transition-state theory on optB88-vdW//r2SCAN+rVV10 gives the reaction [C3H7O]* + HfCl4 → Cl* + [C3H7O]HfCl3* at a full inhibitor layer of isopropanol (bound by iPrOH → C3H7O* + ½ H2; 3.8 per nm²), less one molecule per cell, on bare Ru(0001) (1.57 nm² cell, gas at 10 Pa) (remark: not checked against measurements; a higher saddle may lie on the way; an unconfirmed saddle; with estimated vibrations) a Arrhenius activation energy of the reaction from the adsorbed state (250 °C) of 0.27 eV, a log10 of the rate constant of the reaction from the adsorbed state in s⁻¹ (250 °C) of 10.6, a log10 of the reverse rate constant in s⁻¹ (250 °C) of 12.8 and a log10 of the forward rate per site in s⁻¹, ignoring the reverse reaction (250 °C) of 4.1.
r2SCAN meta-GGA gives Be,O-codoped wurtzite Al0.67Sc0.33N with 4.17% of the cation sites occupied by Be and 4.17% of the anion sites by O (stress-free, Al30Sc16Be2N46O2 SQS supercell, one configuration) a static permittivity perpendicular to c (at fixed strain) of 9.40 and a static permittivity along c (at fixed strain) of 13.18.
B2GP-PLYP-D3(BJ)//ωB97X-D3(BJ) predicts that the gas-phase dissociative ionization e⁻ + RhCp(SMe2) → Rh(SMe2)⁺ + Cp + 2 e⁻ (remark: not checked against measurements; a ground state's spin is unsure) has a thermochemical threshold energy at 0 K of 9.51 eV.
r2SCAN+rVV10 gives a vacuum-separated ZrO2 (110) slab containing 4 cation planes and constructed from the tetragonal structure (space group P42/nmc) (indexing cell: 3.6 × 3.6 × 5.2 Å, surface substitution: O → 2 F, count on each face: 2 per 26 Å² cell) (remark: not checked against measurements; the film left that phase as it relaxed, and what it became depends on the search) a mean bond length in cation layer 1 (counted from the surface, mean of both faces) of 2.092 Å and a mean bond length in cation layer 2 (counted from the surface, mean of both faces) of 2.126 Å.
r2SCAN ΔSCF on HSE06 geometries gives a Si atom (bonded to 3 O at 1.61 to 1.64 Å and 1 Si at 2.42 Å; 1.4 Å from the defect's centre; 4.1 Å into the amorphous SiO2 from the interface) at an O vacancy (charge 0; 3.3 Å into the amorphous SiO2 from the interface) in a stack of o-Hf0.5Zr0.5O2(100) on a-SiO2 (remark: atoms' shifts narrowly missed their lab check; one small model of the interface; the alloy is an ordered stand-in; the frozen core made Si's shifts 12% too large in test molecules) a core-level Si 2p binding-energy shift (relative to the mean line inside the amorphous SiO2 without the defect) of -0.90 eV.
RPBE//rev-vdW-DF2 gives IrCl(CO)3(a) → Ir(CO)3(a) + Cl(a) on the Ir(111) facet (remark: it probably has a faster way to split) an activation barrier from the adsorbed reactant of 0.11 eV and an energy of the transition state relative to the gas-phase reactant of -1.44 eV.
r2SCAN+rVV10//rev-vdW-DF2 predicts that the reaction SiH2CH3* → CH3* + SiH2* on Si-terminated C49-TiSi2(021) (axes a < c < b) (remark: not checked against measurements) has a reaction energy (each species adsorbed separately) of -0.15 eV.
transition-state theory on rev-vdW-DF2//r2SCAN+rVV10 predicts that the reaction NH3(g) → NH2* + H* (dissociative adsorption) at two neighbouring top atoms (bare Si and bare Si) on otherwise H-covered Si(111) (1.15 nm² cell) (remark: r2SCAN+rVV10 missed its lab check on barriers) has a log10 of the rate constant of crossing the barrier in s⁻¹ (from the adsorbed state, 400 °C) of 10.5, a log10 of the rate constant of crossing the barrier in s⁻¹ (from the adsorbed state, 600 °C) of 11.0, a log10 of the rate constant of crossing the barrier in s⁻¹ (from the adsorbed state, 800 °C) of 11.3 and a log10 of the rate constant of crossing the barrier in s⁻¹ (from the adsorbed state, 1000 °C) of 11.5.
HSE06 on r2SCAN geometries predicts that an O atom (bonded to 1 Ga and 3 Zn; 3.89 Å from the defect) at interstitial H (charge +1; as a hydroxyl; nearest metals Zn at 2.6 Å, In at 2.6 Å, In at 2.8 Å, Zn at 2.8 Å and Ga at 3.0 Å) in amorphous phase of In-Ga-Zn-O with 1:1:2 cation stoichiometry (remark: such values missed their lab check; a learned potential made the glass) has a quadrupole coupling C_Q of ¹⁷O of 1.89 MHz.
r2SCAN+rVV10 gives a gain peak (mostly the rock of CH3 bonded to N) in the infrared difference spectrum (after less before, reacting groups only, field normal to the surface, 20 cm-1 line width) of the step N-H* + SiMe3(NMe2) → N-SiMe2(NMe2)* + CH4 on β-Si3N4(0001) with 6.0 NH2 and 6.0 NH per nm² (1.5 nm² cell) (remark: such values missed their lab check in r2SCAN+rVV10; the product may have lower forms) a harmonic wavenumber of 1288 cm-1.
r2SCAN on r2SCAN+rVV10 geometries predicts that one H2O molecule in amorphous SiO2 of ordinary density, built by bond switching (at one cell's bottleneck, in a ring of 8 Si and 8 O atoms, centred 1.98 Å from the nearest atom of the undisturbed glass, closest contact H to O 1.60 Å) (remark: not checked against measurements; the glass is a bond-switching model) has a barrier to permeation (highest point of the easiest path through the glass, relative to the free gas) of 0.65 eV and a barrier to diffusion (highest point of the easiest path through the glass, relative to the lowest site) of 1.07 eV.
r2SCAN meta-GGA predicts that an O atom (bonded to 3 In and 1 Zn; 2.82 Å from the defect) at an O vacancy holding one H (charge -1; as H on metal; the missing O was bonded to 3 In and 1 Ga; nearest metals Ga at 2.0 Å, In at 2.2 Å, In at 2.3 Å, In at 2.7 Å and In at 3.0 Å) in amorphous InGaZnO4 of low density (5.53 g/cm³) (remark: not checked against measurements; a learned potential made the glass; metals trap two of the electrons, and in HSE06 such forms are almost never as stable as charge +1; without the cell's charged background, about 0.2 eV higher per unit of positive charge; with the core hole its sign may differ) has an initial-state O 1s binding-energy shift (relative to its element's mean in the defect-free film) of 0.28 eV and an initial-state O 1s binding-energy shift (relative to the same atom without the defect) of -0.03 eV.
RPBE on rescaled PBEsol geometries gives the step along [1-10] on the (110) surface of MoSi2 (C11b structure, unreconstructed, one layer high, from the vicinal (2 2 -1) surface with terraces 15.6 Å wide, lowest-energy edge termination in PBEsol at midway chemical potentials, whose least coordinated atom is Si with 5 neighbours, with 1 more Si atom per period than the crystal and its terraces would have) (remark: such dipoles came out smaller than the few measured ones) a step dipole moment per period (positive if it lowers the work function) of -0.183 D.
optB88-vdW//r2SCAN+rVV10 predicts that the reaction C2H5O* + H2O → EtOH + OH* at a full inhibitor layer of ethanol (bound by EtOH + OH* → C2H5O* + H2O; 5.9 per nm²) on amorphous HfO2 surface bearing 6.7 OH groups per nm² (1.19 nm² of surface per supercell) (remark: r2SCAN+rVV10 missed its lab check on layers' densities and losses; one patch of a glass that a learned potential made; the reference surface relaxed to a lower form) has an activation barrier (from the adsorbed state) of 0.73 eV, a transition-state energy (relative to the separated reactants) of -0.33 eV, a reaction energy (from the separated reactants to the adsorbed products) of -0.47 eV, a reaction energy (from the separated reactants to the separated products) of 0.26 eV and a desorption energy of the gaseous product of 0.73 eV.
harmonic transition-state theory on rev-vdW-DF2 predicts that the surface step SiH3SiH2SiH2(ads) → SiH3SiH2(ads) + SiH2(ads) on CsCl-structured RuSi(110) with mixed Ru/Si termination (remark: this method missed its lab check on barriers; an adsorbate has partly split; the barrier may be too low, as DFT didn't follow the whole path) has a log10 of the forward rate constant in s⁻¹ (200 °C) of 4.6, a log10 of the forward rate constant in s⁻¹ (300 °C) of 6.1 and a log10 of the forward rate constant in s⁻¹ (400 °C) of 7.1.
r2SCAN meta-GGA predicts that cation-deficient wurtzite ZnO with 2.08% of cation sites vacant to compensate Sc on 4.17% of cation sites (stress-free, single Zn45Sc2O48 special quasirandom structure, lowest-barrier path found without constraints for polarization reversal in 48 formula units) (remark: not checked against measurements) has a switching barrier of 48.1 meV per formula unit.
PBE0-D3(BJ)//ωB97X-D3(BJ) predicts that gaseous SiF3(OtBu) (name: (tert-butoxy)trifluorosilane) (remark: not checked against measurements) has a vertical ionization energy of 10.96 eV, an adiabatic ionization energy of 9.99 eV, an adiabatic electron affinity (the anion is in loosely held pieces) of 0.25 eV and an anion vertical detachment energy (the anion is in loosely held pieces) of 3.33 eV.
r2SCAN+rVV10 predicts that tetragonal (P42/nmc) ZrO2:In with In at a cation-site fraction of 6.25% and compensating V_O at an O-site fraction of 1.56% (in-plane lattice fixed to the polar phase's (111) plane at -2% biaxial strain, most stable orientation of this phase, one Zr30In2O63 special quasirandom structure) has a density of 6.148 g/cm³ and an effective polar phonon frequency of 222 cm-1.
r2SCAN+rVV10 gives the reaction pyridine → C5H4N* + H* (by C-H scission) on Cu2O(100) with a bridging OH density of 5.6 nm⁻², as a model of the native oxide on Cu (1.43 nm² of surface per supercell) (remark: this method missed its lab check on barriers) an activation barrier (from the adsorbed state) of 1.62 eV and a transition-state energy (relative to the separated reactants) of 0.85 eV.
r2SCAN+rVV10//rev-vdW-DF2 gives Mo(C6H6)(CO)* → Mo(C6H6)* + CO* on Mo(110) (remark: the same calculation in rev-vdW-DF2 missed its lab check; close to its periodic image, so may depend on the cell's size; an earlier saddle may be higher) an activation barrier from the adsorbed reactant of 0.72 eV.
r2SCAN with HSE06 band edges gives a Si interstitial defect in HfZrO4 [Cmmm] (optimal growth conditions for doping, Si at -0.02 eV on a chemical-potential scale where the pure element is 0) (remark: a lower state may be missing; the host itself is unstable; the chemical potentials are unsure; not checked against measurements) a formation energy with Fermi level at valence band top (charge +2) of -3.93 eV, a formation energy with Fermi level at valence band top (charge +1) of 1.17 eV, a formation energy with Fermi level at valence band top (charge 0) of 5.46 eV, a formation energy with Fermi level at valence band top (charge -1) of 9.93 eV, a formation energy with Fermi level at valence band top (charge -2) of 13.95 eV and a formation energy with Fermi level at valence band top (charge -3) of 18.73 eV.
r2SCAN+rVV10//rev-vdW-DF2 predicts that CH3CCH(a) → CH2CCH(a) + H(a) on the Si-terminated (111) face of CoSi2 (remark: not checked against measurements) has a reaction energy (each species adsorbed separately) of 0.57 eV.
CCSD(T)//ωB97X-D3(BJ) gives H atom loss from gaseous MgHCl to form MgCl (remark: not checked against measurements) a bond dissociation energy at 0 K of 2.95 eV.
transition-state theory on rev-vdW-DF2//r2SCAN+rVV10 (no better than guessing on published processes) gives the initial uptake of tricarbonyl(trimethylenemethane)ruthenium after the inhibitor butylphosphonic acid (100 Pa; a layer with a one-molecule gap in each cell wherever it stays, which leaves SiOCH with none) on bare Ru(0001) versus methylated amorphous SiO2 (a model of SiOCH), with 2.8 Si-CH3 and 1.4 OH per nm² (precursor at 10 Pa) (remark: this method missed its lab check on sticking probabilities; first steps on ideal surfaces, not a film's selectivity; one patch of a glass that a learned potential made; the slab may have a lower form; this approach missed its lab check on selectivity; uptake on Ru(0001) is rough; uptake on SiOCH may be too low) a log10 of the uptake rate on Ru(0001) over that on SiOCH (150 °C) of -17.4.
r2SCAN + Landauer transport predicts that the bcc molybdenum (110) junction with an approximately 10 Å thick melt-quenched W2C film at the interface (averaged over 3 small configurations, listed bottom upward, close-packed rows parallel) (remark: this method missed its lab check on sharp joins of pure metals; a learned potential made the glass; the film has reacted with the leads) has a specific resistance of 2.70 fΩ m².
scalar-relativistic Hartree-Fock predicts that the isolated neutral Na–Hf diatomic system (lowest electronic state found, relative to the separated-atom limit) (remark: not checked against measurements) has an interaction energy (0.6 Å apart) of 629.3 eV, an interaction energy (0.7 Å apart) of 361.2 eV and an interaction energy (0.8 Å apart) of 219.9 eV.
DFT-LDA gives titanium-doped Hf0.5Zr0.5O2 in the polar Pca2_1 phase, Ti on 9.38% of cation sites (no applied stress, random alloy modelled by one Zr15Hf14Ti3O64 SQS, single-domain, axis convention: 1 the longest axis, 3 parallel to P on the fluorite-referenced branch) (remark: not checked against measurements) an elastic constant C44 of 86 GPa, an elastic constant C55 of 88 GPa and an elastic constant C66 of 131 GPa.
r2SCAN+rVV10//rev-vdW-DF2 predicts that RuH(PF3)4(a) → Ru(PF3)4(a) + H(a) on the Al-terminated (100) face of RuAl (remark: this method puts whole depositions too far uphill) has a reaction energy (each species adsorbed separately) of -0.23 eV.
DFT (PBEsol) gives anatase TiO2:Ca (1 Ca replacing Ti, 1 O vacancy, 8-formula-unit cell) (T = 0 K, single domain, strain fixed at the zero-stress geometry, most favorable configuration found, SG Cm, ideal anatase cell axes, a ≤ b) (remark: the same calculation in r2SCAN+rVV10 missed its lab check; the anatase cell is probably only metastable; the cell is polar, so this may be a frozen ferroelectric's response) a lowest principal static permittivity of 21.4, a middle principal static permittivity of 36.4 and a highest principal static permittivity of 78.6.
DD-PBE0 gives N on O's site in amorphous In-Ga oxide (In:Ga = 3:1) (at an O site originally bonded to In at 2.14 Å, In at 2.19 Å, In at 2.28 Å) (remark: a learned potential made the glass; not checked against measurements, and a related check on crystals missed; a single hole may be bound too weakly; one site in one model) an effective correlation energy U of -0.46 eV.
HSE06 hybrid DFT predicts that Ta on C's site in 3C-SiC [F-43m] has a distance from the Ta atom to its nearest neighbour, C (charge +3) of 2.10 Å, a displacement of the Ta atom from the lattice site (charge +3) of 1.37 Å, a distance from the Ta atom to its nearest neighbour, Si (charge +1) of 2.29 Å and a displacement of the Ta atom from the lattice site (charge +1) of 0.98 Å.
r2SCAN+rVV10//rev-vdW-DF2 gives CH3CH2CH(ads) on Rh(111) (remark: the same calculation in rev-vdW-DF2 missed its lab check; some starts fell apart, so it may be short-lived; the slab's lower magnetic state isn't used) a formation energy (against CH4(g) and H2(g)) of 1.69 eV.